Computed values

Calculations on an unsupported Ø 1.09 nm nanowire with [100] axial orientation, made of Pt₂Si (diplatinum silicide) (I4/mmm, #139) (24 atoms per repeat, as Pt16Si8, 300 K, current along the wire) with PBEsol + non-self-consistent spin-orbit coupling on rescaled r2SCAN geometries (remark: not checked against measurements) yield a G_ball (ΔEF = -0.2 eV) of 6.06 G₀, a G_ball (ΔEF = -0.1 eV) of 5.65 G₀, a G_ball (ΔEF = +0.1 eV) of 6.06 G₀ and a G_ball (ΔEF = +0.2 eV) of 5.11 G₀.
With PBEsol on rescaled r2SCAN geometries, we obtain for an unsupported Ø 0.79 nm nanowire with [110] axial orientation, made of OsSi (osmium monosilicide) (Pm-3m, #221) (16 atoms per repeat, as Os8Si8, 300 K, current along the wire) (remark: not checked against measurements) a ballistic conductance Gb of 6.38 G₀, a ballistic conductance per unit cross-sectional area of 1.01 ×10¹⁵ S/m², a ballistic conductance per unit area relative to bulk of 2.15, a (σ/τ)/(σ/τ)_bulk at equal constant τ of 0.872 and a majority-spin ballistic conductance fraction G_maj/(G_maj + G_min) of 46 %.
With RPBE on rescaled r2SCAN geometries, we obtain for an unsupported Ø 1.08 nm nanowire with [2-1-10] axial orientation, made of NbSi₂ (niobium disilicide) (P6₂22, #180) (30 atoms per repeat, as Nb10Si20, 300 K, current along the wire) (remark: not checked against measurements; partly reconstructed from the ideal cut; functionals differ widely on its moments; its moments gain little, and may vanish with more k-points; very sensitive to the Fermi level) a G_ball (ΔEF = -0.2 eV) of 2.94 G₀, a G_ball (ΔEF = -0.1 eV) of 3.06 G₀, a G_ball (ΔEF = +0.1 eV) of 3.31 G₀ and a G_ball (ΔEF = +0.2 eV) of 3.11 G₀.
With PBEsol + non-self-consistent spin-orbit coupling on rescaled r2SCAN geometries, we obtain for an unsupported Ø 0.49 nm nanowire with [2-1-10] axial orientation, made of Al3 Pt2 (P-3m1, #164) (5 atoms per repeat, as Al3Pt2, 300 K, current along the wire) (remark: not checked against measurements; partly reconstructed from the ideal cut) a G_ball (ΔEF = -0.2 eV) of 2.99 G₀, a G_ball (ΔEF = -0.1 eV) of 3.00 G₀, a G_ball (ΔEF = +0.1 eV) of 3.00 G₀ and a G_ball (ΔEF = +0.2 eV) of 2.94 G₀.